DFT results

We ran rVV10 on Ca₂PbI₆ (No. 12) and found that its average electron effective mass is 0.60 m_e.

When SnTiGe2Te2 (P4mm) (+2.4% uniaxial strain along [001]) is calculated with rev-vdW-DF2, the computed band gap is 0.00 eV.

We ran DFT-LDA on In₂AlPSb₂ (No. 119) and found that its E_f is -0.13 eV/atom.

We ran PET-OMat-S (machine-learned potential) on ordered In₀.₇₅Ga₀.₂₅Sb (No. 121) and found that its E_f is -0.11 eV/atom.

When Pb2TiNbO6 (P4/mmm) (+2% biaxial strain in the (001) plane) is calculated with HISS (remark: without LO-TO splitting), the highest-frequency Γ mode without LO–TO splitting is 650 cm⁻¹.

When Ta₂PtAl₃ (No. 166) is calculated with HSE, the computed band gap is 0.00 eV.

When Mn₂FeIn (No. 123) is calculated with r²SCAN (remark: doubtful: it relaxed to a cell whose proportions differ from the given one's by over 8%), the elastic constant C12 is 57.15 GPa, the elastic constant C13 is 62.00 GPa, the elastic constant C33 is 110.6 GPa, the elastic constant C44 is 80.24 GPa, the maximum atom-resolved spin moment is 3.862 Bohr magnetons and the ν (Hill average) is 0.227.

When TaMnCoAl (No. 216) is calculated with PET-OMat-S+D3(BJ) (machine-learned potential) (remark: without LO-TO splitting), the highest-frequency Γ mode without LO–TO splitting is 345 cm⁻¹.

When Si₂CGe (No. 186) (under biaxial strain of -2.25% in the (0001) plane, other dimensions fixed) is calculated with LDA+SOC, the DOS near E_F (about ±0.2 eV) is 0.210 states/eV per atom.

When TaVSi2As2 (P4mm) is calculated with PET-OMAD-S (machine-learned potential), the volume is 15.0 Å³/atom.

We ran BEEF-vdW on H₂Mg₂O₃ (No. 164) and found that its min. optical phonon freq. at Γ (imag. as negative) is 134.0 cm⁻¹.

When MgCd₂WN₄ (No. 121) is calculated with BLYP (remark: doubtful: it includes the strain energy of another functional's geometry), the E_f is -0.52 eV/atom.